DFT results

Calculations on the (11-20) surface of Ga2Al2NP3 (R3m) (5.5 Å film) with r2SCAN meta-GGA yield a surface formation energy of 0.80 J/m².
With optB88-vdW, we obtain for the HgSnTe4Tl2(1 0 0) surface (I-42m) (8.4 Å thick film) (remark: doubtful: it includes the strain energy of another functional's geometry) a surface formation energy of 0.30 J/m².
With DFT (PBEsol), we obtain for the B4TaV(11-20) surface (P6/mmm) (4.6 Å thick film) a surface formation energy of 3.31 J/m².
With DFT (PBEsol), we obtain for the (110) surface of NbWO4 (I41md) (9.8 Å film) a surface formation energy of 1.33 J/m².
Calculations on the CaF6Ti(0 0 1) surface (Fm-3m) (16.5 Å thick film) with SOGGA (remark: doubtful: it includes the strain energy of another functional's geometry) yield a surface formation energy of 0.28 J/m².
With PET-MAD-S 1.6 (machine-learned potential), we obtain for the Al2Au2Zn(1 0 0) surface (Pmmn) (10.7 Å thick film) a surface formation energy of 1.04 J/m².
With HSE06 hybrid DFT, we obtain for the N2OSnTi4(11-20) surface (P-6m2) (4.6 Å thick film) (remark: doubtful: it includes the strain energy of another functional's geometry) a surface formation energy of 1.82 J/m².
Calculations on the (110) surface of MgTaRuIr (F-43m) (11.0 Å film) with r2SCAN+D3(BJ)-ATM+SOC (remark: doubtful: it includes the strain energy of another functional's geometry) yield a surface formation energy of 2.91 J/m².
With DFT (PBEsol), we obtain for the IK2O6Y(1 1 0) surface (Fm-3m) (11.6 Å thick film) a surface formation energy of 1.17 J/m².
Calculations on the AsC2GaMn4(11-20) surface (P-6m2) (4.4 Å thick film) with DFT (PBEsol) yield a surface formation energy of 2.09 J/m².
With sX-LDA, we obtain for the (0001) surface of AcAt3 (P63/m) (12.3 Å film) (remark: doubtful: it includes the strain energy of another functional's geometry) a surface formation energy of 0.35 J/m².
With DFT (PBEsol), we obtain for the AgAu2Nb(11-20) surface (R3m) (4.4 Å thick film) a surface formation energy of 1.46 J/m².
Calculations on the (100) surface of Pd2Si (P4/nmm) (7.4 Å film) with r2SCAN meta-GGA yield a surface formation energy of 1.36 J/m².
Calculations on the Al3Cu4(11-20) surface (R3m) (4.1 Å thick film) with HSE06 hybrid DFT (remark: doubtful: it includes the strain energy of another functional's geometry) yield a surface formation energy of 1.26 J/m².
Calculations on the (100) surface of Sc2Se (Pnma) (14.4 Å film) with DFT-LDA (remark: doubtful: it includes the strain energy of another functional's geometry) yield a surface formation energy of 1.13 J/m².
Calculations on the (100) surface of Sc2SbSe (Pnma) (6.8 Å film) with DFT (PBEsol) yield a surface formation energy of 1.32 J/m².
With SevenNet-l3i5 (machine-learned potential), we obtain for the Al4CoNi4Ti(0 1 0) surface (Cm) (6.1 Å thick film) a surface formation energy of 1.60 J/m².
With DFT (PBEsol), we obtain for the Nb2Ni6Ta5(10-11) surface (R-3m) (4.2 Å thick film) a surface formation energy of 2.94 J/m².
Calculations on the As3CuGe2(0 1 0) surface (Cc) (11.9 Å thick film) with PET-OMAD-S (machine-learned potential) yield a surface formation energy of 0.64 J/m².
With HSE06 hybrid DFT, we obtain for the Ga2PdSc3(1 0 1) surface (P4/mmm) (6.3 Å thick film) (remark: doubtful: it includes the strain energy of another functional's geometry) a surface formation energy of 1.58 J/m².
Calculations on the (11-20) surface of Hf2S (P-3m1) (6.8 Å film) with DFT (PBEsol) yield a surface formation energy of 1.94 J/m².
With r2SCAN meta-GGA, we obtain for the BiSc3Te2(1 0 0) surface (I4/mmm) (8.3 Å thick film) a surface formation energy of 0.77 J/m².
With r2SCAN+D3(BJ), we obtain for the NbRh(1 0 1) surface (P4/mmm) (6.8 Å thick film) a surface formation energy of 2.92 J/m².
Calculations on the ordered Mg2In2.5Ga0.5(0 0 1) surface (P-1) (13.5 Å thick film) with PET-OMat-S (machine-learned potential) yield a surface formation energy of 0.49 J/m².